Calculated properties

crystal & system & theory & remark & result \\
\hline
a-Si$_2$N$_2$O (NH$_2$: 1.7 nm⁻², OH: 3.4 nm⁻², NH: 3.4 nm⁻²) & butanethiol adsorbed, 1.18 nm² periodic slab model & transition-state theory on HSE06-D3(BJ)//r2SCAN+rVV10 & not checked against measurements; one patch of a glass that a learned potential made; the slab has a lower form & Arrhenius activation energy of molecular desorption (250 °C) 0.70 eV; log10 of the rate constant of molecular desorption in s⁻¹ (150 °C) 8.7; log10 of the rate constant of molecular desorption in s⁻¹ (250 °C) 10.3; log10 of the rate constant of molecular desorption in s⁻¹ (350 °C) 11.4; log10 of the rate constant of molecular desorption in s⁻¹ (450 °C) 12.1 \\
amorphous SiO$_2$ surface with an OH density of 4.1 nm⁻² & Mo(C6H6)2 adsorbed on a full inhibitor layer of bis(dimethylamino)dimethylsilane (bound by SiMe2(NMe2)2 + H* → SiC4H12N* + C2H7N; 2.1 per nm²), 1.45 nm² periodic slab model & transition-state theory on HSE06-D3(BJ)//r2SCAN+rVV10 & not checked against measurements; a structure isn't fully relaxed; one patch of a glass that a learned potential made; the slab has a lower form; with estimated vibrations & Arrhenius activation energy of molecular desorption (250 °C) 0.68 eV; log10 of the rate constant of molecular desorption in s⁻¹ (150 °C) 8.3; log10 of the rate constant of molecular desorption in s⁻¹ (250 °C) 9.9; log10 of the rate constant of molecular desorption in s⁻¹ (350 °C) 10.9 \\
clean Mo(110) & HfCl4 adsorbed on a full inhibitor layer of 3-hexyne (bound by hexyne → C6H9* + ½ H2; 3.3 per nm²), less one molecule per cell,, 1.54 nm² periodic slab model & transition-state theory on r2SCAN+rVV10 & not checked against measurements; it binds more strongly between the inhibitors; with estimated vibrations & Arrhenius activation energy of molecular desorption (250 °C) 0.43 eV; log10 of the prefactor of molecular desorption in s⁻¹ (250 °C) 16.5; log10 of the rate constant of molecular desorption in s⁻¹ (150 °C) 11.3; log10 of the rate constant of molecular desorption in s⁻¹ (250 °C) 12.3; log10 of the rate constant of molecular desorption in s⁻¹ (350 °C) 13.0 \\
bare W(110) & (3-aminopropyl)triethoxysilane adsorbed, 1.13 nm² cell & transition-state theory on optB88-vdW//r2SCAN+rVV10 & not checked against measurements & Arrhenius activation energy of molecular desorption (250 °C) 2.51 eV; log10 of the rate constant of molecular desorption in s⁻¹ (150 °C) -8.7; log10 of the rate constant of molecular desorption in s⁻¹ (250 °C) -3.0; log10 of the rate constant of molecular desorption in s⁻¹ (350 °C) 0.9; log10 of the rate constant of molecular desorption in s⁻¹ (450 °C) 3.6 \\
TiN(100) (clean surface) & RuO4 adsorbed on a full inhibitor layer of pivalic acid (bound by tBuCOOH → C5H9O2* + ½ H2; 3.9 per nm²), 1.78 nm² periodic slab model & transition-state theory on optB88-vdW//r2SCAN+rVV10 & not checked against measurements; each molecule is taken to wait as the bound ion; its electronic state is in doubt; the adsorbed precursor is ionized, so this holds only at about one per cell; the reference layer relaxed to a lower form; with estimated vibrations & Arrhenius activation energy of molecular desorption (250 °C) 0.94 eV; log10 of the rate constant of molecular desorption in s⁻¹ (150 °C) 4.2; log10 of the rate constant of molecular desorption in s⁻¹ (250 °C) 6.3; log10 of the rate constant of molecular desorption in s⁻¹ (350 °C) 7.8 \\
amorphous HfO2 with 6.7 OH per nm² & (cyclopentadienyl)tris(dimethylamido)hafnium adsorbed on a full inhibitor layer of butyltrihydroxysilane (bound by Si(nBu)(OH)3 + OH* → SiC4H11O3* + H2O; 4.2 per nm²), less one molecule per cell,, 1.19 nm² cell & transition-state theory on HSE06-D3(BJ)//r2SCAN+rVV10 & not checked against measurements; one patch of a glass that a learned potential made; the reference layer relaxed to a lower form; with estimated vibrations & Arrhenius activation energy of molecular desorption (250 °C) 0.80 eV; log10 of the rate constant of molecular desorption in s⁻¹ (150 °C) 9.5; log10 of the rate constant of molecular desorption in s⁻¹ (250 °C) 11.4; log10 of the rate constant of molecular desorption in s⁻¹ (350 °C) 12.6 \\
amorphous Si$_3$N$_4$ film surface with NH$_2$ and NH site densities of 4.3 and 4.3 nm⁻², respectively & tetrakis(dimethylamido)hafnium adsorbed on a full inhibitor layer of CF3COOH (bound by CF3COOH + NH2* → C2O2F3* + NH3; 3.4 per nm²), less one molecule per cell,, 1.16 nm² periodic slab model & transition-state theory on HSE06-D3(BJ)//r2SCAN+rVV10 & not checked against measurements; one patch of a glass that a learned potential made; the slab has a lower form; with estimated vibrations & Arrhenius activation energy of molecular desorption (250 °C) 0.64 eV; log10 of the rate constant of molecular desorption in s⁻¹ (150 °C) 11.4; log10 of the rate constant of molecular desorption in s⁻¹ (250 °C) 12.9 \\
Cu(100), with half a layer of Cl in fourfold hollows (c(2×2)) & (dimethylamino)trimethylsilane adsorbed, 1.01 nm² periodic slab model & transition-state theory on r2SCAN+rVV10 & not checked against measurements & Arrhenius activation energy of molecular desorption (250 °C) 0.48 eV; log10 of the prefactor of molecular desorption in s⁻¹ (250 °C) 16.9; log10 of the rate constant of molecular desorption in s⁻¹ (150 °C) 11.1; log10 of the rate constant of molecular desorption in s⁻¹ (250 °C) 12.3; log10 of the rate constant of molecular desorption in s⁻¹ (350 °C) 13.0 \\